Ca4S3Se (No. 123), at p = 0.5 GPa | HSE06 | average volume per atom: 23.7 A^3/atom